Calculated properties

DFT-r2SCAN gives an O atom (bonded to 1 Ga and 2 Zn; 3.85 Å from the defect) at interstitial H (charge +1; as a hydroxyl; nearest metals In at 2.3 Å, Zn at 2.4 Å, Zn at 2.4 Å, Ga at 2.7 Å and In at 2.8 Å) in InGaZnO₄ (amorphous, quench rate = 3 K/ps) (remark: not checked against measurements; a learned potential made the glass; includes a lasting rearrangement of the glass; without the cell's charged background, about 0.2 eV higher per unit of positive charge; with the core hole its sign may differ) an initial-state O 1s binding-energy shift (relative to its element's mean in the defect-free film) of -0.37 eV and an initial-state O 1s binding-energy shift (relative to the same atom without the defect) of -0.07 eV.